According to rev-vdW-DF2, TaCl5 adsorbed on Al-terminated Al3Ta(110) precovered with 17.9 Ta per nm² (1.4 nm² cell) (remark: an adsorbed state may be short-lived; it may split as it lands) has a shortest bond from adsorbate Ta to surface Ta of 2.79 Å, a shortest adsorbate-to-substrate Cl–Ta bond distance of 2.46 Å and a max. Ta-Cl bond length (adsorbate) of 2.65 Å.